Computed values

Calculations on an individual Ag atom on an uncovered TiC(100) substrate with rev-vdW-DF2 (remark: the same calculation in r2SCAN+rVV10 missed its lab check on barriers) yield a hopping barrier along the easiest diffusion direction of 0.211 eV.
With r2SCAN+rVV10, we obtain for SiMe3(NMe2) adsorbed on bare tetragonal W2N(001), of the β-Mo2N type (coverage 0.68 per nm², reacted: split into SiC4H12N (on W) and CH3 (on W), 1 Si-C bond opened) (remark: this method missed its lab check; the surface is metastable, as it has a lower form; other products may be lower) a reactive adsorption energy E_ads vs. gas-phase adsorbate (more negative = stronger binding) of -2.46 eV.
With DFT (r2SCAN), we obtain for Ga on Al's site next to a vacancy of Al in wurtzite AlN (P63mc) (net spin 3 μB at charge 0 and 2 μB at charge -1) a total mass-weighted distortion ΔQ (0/-1) of 0.92 amu^½ Å and a peak atomic displacement for the 0/-1 charge-state pair of 0.07 Å.
Calculations on the band of the bend of OH bonded to two Hf (mixed with the bend of OH bonded to Hf and Mo; the 3rd highest in wavenumber of 4 such; one mode per cell) at the reacting site after the step O-H* + MoO2Cl2 → O-MoO2Cl* + HCl on amorphous HfO₂ with 6.7 OH/nm² (slab model with a cell area of 1.2 nm²) with DFT (PBEsol) (remark: such values missed their lab check in r2SCAN+rVV10; one small patch, and a learned potential made the glass; the product may have lower forms) yield a vibrational frequency in the harmonic approximation of 729 cm-1.
With LC-ωPBE-D3(BJ)/SMD//B3LYP-D4 with no outer waters, we obtain for the aqueous conversion of [La(NO3)(OH)(H2O)6]⁺ (distorted dodecahedral, singlet, ligand bound by 1 O) to [La(NO3)(OH)(H2O)5]⁺ (dodecahedral, singlet, ligand bound by 2 O) (balanced by liquid water; ligand, in any protonation state: nitrate) (remark: not checked against measurements) a Gibbs energy change under standard-state conditions at 25 °C of -17.6 kJ/mol.
With HSE06 (partly with r2SCAN force constants) + T-matrix, we obtain for Ta on a lattice site (Ta_Si) in c-elemental silicon (charge state +1, Ta relaxed off-center) (remark: not checked against measurements; from a small supercell, whose images affect the defect strongly) a minimum resonant phonon-scattering frequency, sharp or broad, from the phase shifts δ(ω) of 2.2 THz.
With HSE06 (partly with r2SCAN force constants) + T-matrix and Boltzmann transport, we obtain for a Cu atom occupying a Si lattice site (Cu_Si) in 3C-carborundum (F-43m) (charge state -1, 2 unpaired electrons, free-carrier scattering neglected, defect concentration 1 × 10²⁰ cm⁻³) (remark: the same calculation in r2SCAN missed its lab check on dopants that give free carriers; leaves out scattering by the defect's spin or reorientation; rough, as its electronic state depends on the k-points) an avg. phonon-defect scattering rate (ΔM only, f = 2 THz) of 0.12 ns⁻¹, an avg. phonon-defect scattering rate (ΔM only, f = 3 THz) of 0.72 ns⁻¹, an avg. phonon-defect scattering rate (ΔM only, f = 4 THz) of 3.1 ns⁻¹, an avg. phonon-defect scattering rate (ΔM only, f = 6 THz) of 47 ns⁻¹, an avg. phonon-defect scattering rate (ΔM only, f = 8 THz) of 120 ns⁻¹ and an avg. phonon-defect scattering rate (ΔM only, f = 12 THz) of 46 ns⁻¹.
With RPA@PBEsol//r2SCAN+rVV10, we obtain for the reaction OH(surface) + HBr(g) → Br(surface) + H2O(g) on hydroxylated monoclinic ZrO₂(001), with 7.5 bridging OH per nm², after replacing 0.9 OH per nm² by Br (in-plane supercell area: 1.07 nm2) (remark: not checked against measurements) a mean energy of reaction for building up this coverage from zero of 0.03 eV.
With DFT (r2SCAN), we obtain for an O atom (bonded to 1 In, 1 Ga and 1 Zn; 2.93 Å from the defect) at an O vacancy with one H 4.3 Å away (charge +1; as H on metal; the missing O was bonded to 3 Ga and 1 Zn; the metals nearest to the vacant site are Ga at 2.1 Å, Zn at 2.2 Å, Ga at 2.4 Å, Ga at 2.5 Å and Ga at 3.1 Å) in amorphous InGaZnO4 of low density (5.53 g/cm³) (remark: not checked against measurements; a learned potential made the glass; the structure isn't a minimum in HSE06; without the cell's charged background, about 0.2 eV higher per unit of positive charge; with the core hole its sign may differ) an initial-state O 1s core-level binding energy shift relative to the O average in the defect-free film of -0.01 eV and a change in the atom's initial-state O 1s binding energy on introducing the defect of 0.21 eV.
With HSE06 on r2SCAN geometries, we obtain for a Zn atom (bonded to 5 O at 1.93 to 2.16 Å) in a-InGaZnO (In:Ga:Zn = 1:1:2) (quenched, defect-free, sample ID 8) (remark: such values missed their lab check; a learned potential made the glass) a ⁶⁷Zn quadrupole coupling constant (C_Q) of 27.4 MHz.
Calculations on the Cr interstitial (Crᵢ) in cubic ordered In₀.₂₅Al₀.₇₅As (P-43m) (alloy with ordered site occupancies) with hybrid DFT (HSE06) (remark: a lower state may be missing; a charge may not be stable; a further charge may be stable; this method missed its lab check) yield a most positive thermodynamically stable charge state of 2 e.
With RPBE//r2SCAN+rVV10, we obtain for the reaction Cl* + H* → HCl(g) (recombinative desorption) at facing atoms of two dimer rows (Ge-Cl and Sn-H) on otherwise bare Ge(001)-(2×1) (2.56 nm² simulation cell) (remark: not checked against measurements) a reaction energy including product desorption of 0.63 eV, a surface reaction energy excluding product desorption of 0.64 eV and a desorption energy of the gaseous product of -0.01 eV.
With PBEsol on rescaled r2SCAN geometries, we obtain for cleavage through a sheet of Mn on Mo sites in the (100) plane of cubic molybdenum (Im-3m) (2.52 Mn atoms/nm² (1 per 4 primitive surface cells), charge-neutral supercell, cleaved between atomic layers 1.58 Å apart) (remark: the same calculation in r2SCAN missed its lab check; may be of another magnetic state) a change in relaxed work of separation per Mn atom (bulk-to-surface segregation energy, negative if embrittling) of -0.89 eV and a relative change in relaxed work of separation with respect to the pure crystal of -5.1 %.
With PBE0-D3(BJ)/SMD//B3LYP-D4, we obtain for aqueous-phase HF attack cleaving the Sn–N linkage of the Sn(OH)₃-NHSn(OH)₃ cluster representing an oxidized tin nitride surface (with 3 extra explicit water molecules and 1 M etchant, route where the new group first attaches to the metal) (remark: this method missed its lab check; the change with temperature is unreliable; the metal has fewer neighbors than in many solids, so may react far more easily than its film; the metal may hold too few waters; ωB97M-V's barriers on metals are below measured ones; forms with a further bridge, which can be much lower, were left out) a log10 of the per-bond transition state theory rate in s⁻¹ at 80 °C in 1 M etchant of 2.7.
Calculations on Ir on Zn's site in wurtzite ZnO (P63mc) (charge +1, spin 1, about Cs symmetry, nucleus: Zn with 4 O at 1.96 to 1.97 Å, 3.43 Å from the atom with the most spin, mean of 2 alike) with PBEsol on HSE06 geometries yield a CQ(⁶⁷Zn) of 4.31 MHz and a local spin population from Voronoi analysis of 0.014 electrons.
With transition-state theory on r2SCAN+rVV10, we obtain for a single Al adatom on bare InAs(110) (remark: this method missed its lab check on barriers; a lower site may have been missed; the adatom is metastable, as it's lower once it enters or rearranges the surface) a jump rate per path in the next-easiest direction after the easiest at 25 °C of 19 s⁻¹, a jump rate per path in the next-easiest direction after the easiest at 100 °C of 3900 s⁻¹, a jump rate per path in the next-easiest direction after the easiest at 250 °C of 1.7e+06 s⁻¹ and a jump rate per path in the next-easiest direction after the easiest at 400 °C of 4.8e+07 s⁻¹.